DFT results

With DFT (PBEsol), we obtain for In₃Mg (space group No. 139) a density of states within about 0.2 eV of the Fermi level of 0.398 states/eV per atom and a mean Fermi velocity of 12.16 10⁵ m/s.
Calculations on ZrAl2Ga (space group P4/mmm) (on the lattice of ZrZn2Ga) with DFT (PBEsol) yield a density of states within about 0.2 eV of the Fermi level of 0.431 states/eV per atom, a mean Fermi velocity of 7.335 10⁵ m/s, a Drude plasma energy (mean over directions) of 6.929 eV, a Drude plasma energy (in the basal plane) of 6.751 eV, a Drude plasma energy (along c) of 7.274 eV and a resistivity times mean free path, ρλ (mean over directions) of 9.165 10⁻¹⁶ Ω m².